Crystal; Case; Functional; Remark; Result
4H-SiC(0001) with a full H monolayer on the surface Si atoms, after 3.1 nm⁻² of the H have been replaced by I; reaction H(surface) + HI(g) → I(surface) + H2(g), 0.98 nm² cell; RPA@PBEsol//r2SCAN+rVV10; "r2SCAN+rVV10 missed its lab check on metals; on the hexagonally stacked one of this polytype's two terraces"; mean ΔE_rxn from zero up to this coverage -0.83 eV
initially bare tetragonal SrTiO3(001), SrO-ended, after replacing 5.0 O per nm² by 2 Cl each; reaction O(surface) + 2 HCl(g) → 2 Cl(surface) + H2O(g), 1.21 nm² cell; r2SCAN+rVV10; "not checked against measurements; a rebuilt layer, which a real surface needn't reach"; "mean ΔE_rxn from zero up to this coverage -2.52 eV; mean differential reaction energy over the coverage step from 2.5 per nm² to this coverage -1.92 eV"
aminated m-HfO₂(001) surface with 3.8 bridging NH₂ and 3.8 bridging OH groups per nm², following uptake of 3.8 HF molecules per nm²; reaction HF(g) → HF(surface, split or whole), 1.05 nm² cell; rev-vdW-DF2//r2SCAN+rVV10; "not checked against measurements; a rebuilt layer, which a real surface needn't reach; the starting surface has a lower form"; "mean ΔE_rxn from zero up to this coverage -2.12 eV; mean differential reaction energy over the coverage step from 1.9 per nm² to this coverage -1.97 eV"
initially bare Mo(211), after adsorbing 1.0 N per nm²; reaction NH3(g) → N(surface) + 3/2 H2(g), 0.97 nm² cell; r2SCAN+rVV10; "this method missed its lab check; r2SCAN+rVV10's magnetism here may be an artefact"; mean ΔE_rxn from zero up to this coverage -0.54 eV
S-adsorbed Ag(111) (θ = 3.5 S/nm², initially adsorbate-free surface); reaction 1/2 S2(g) → S(surface), 0.86 nm² cell; r2SCAN+rVV10; this method missed its lab check; "mean ΔE_rxn from zero up to this coverage -1.43 eV; mean differential reaction energy over the coverage step from 1.2 per nm² to this coverage -1.39 eV"
Cl-adsorbed Au(111) (θ = 20.6 Cl/nm², initially adsorbate-free surface); reaction HCl(g) → Cl(surface) + 1/2 H2(g), 0.87 nm² cell; rev-vdW-DF2//r2SCAN+rVV10; "r2SCAN+rVV10 missed its lab check; a lower structure may exist; a rebuilt layer, which a real surface needn't reach"; mean ΔE_rxn from zero up to this coverage 0.24 eV
Cu₂O(111) from a bare start, with 4.8 O per nm² substituted, each by 2 Cl; reaction O(surface) + Cl2(g) → 2 Cl(surface) + 1/2 O2(g), 1.24 nm² cell; rev-vdW-DF2//r2SCAN+rVV10; "not checked against measurements; a rebuilt layer, which a real surface needn't reach"; mean ΔE_rxn from zero up to this coverage -1.45 eV
diamond(100)-(2×1), with one H on each dimer atom, after adsorbing 2.0 O per nm²; reaction 1/2 O2(g) → O(surface), 1.01 nm² cell; RPBE//r2SCAN+rVV10; "r2SCAN+rVV10 missed its lab check on metals; a rebuilt layer, which a real surface needn't reach"; "mean ΔE_rxn from zero up to this coverage -1.24 eV; mean differential reaction energy over the coverage step from 1.0 per nm² to this coverage -1.39 eV"
hydroxylated α-Al2O3(1-102), with 4.1 terminal OH and 4.1 bridging OH per nm², after replacing 5.8 OH per nm² by Cl; reaction OH(surface) + HCl(g) → Cl(surface) + H2O(g), 1.22 nm² cell; r2SCAN+rVV10; "not checked against measurements; a rebuilt layer, which a real surface needn't reach; the starting surface has a lower form"; mean differential reaction energy over the coverage step from 2.5 per nm² to this coverage 0.40 eV
initially bare amorphous InGaZnO4, after replacing 6.0 O per nm² by 2 Cl each; reaction O(surface) + 2 HCl(g) → 2 Cl(surface) + H2O(g), 1.16 nm² cell; rev-vdW-DF2//r2SCAN+rVV10; "not checked against measurements; a rebuilt layer, which a real surface needn't reach; one patch of a glass that a learned potential made"; mean differential reaction energy over the coverage step from 3.4 per nm² to this coverage -1.47 eV
H-adsorbed Nb(110) (θ = 19.6 H/nm², initially adsorbate-free surface); reaction 1/2 H2(g) → H(surface), 0.92 nm² cell; rev-vdW-DF2//r2SCAN+rVV10; r2SCAN+rVV10 missed its lab check; "mean ΔE_rxn from zero up to this coverage -0.76 eV; mean differential reaction energy over the coverage step from 13.0 per nm² to this coverage -0.44 eV"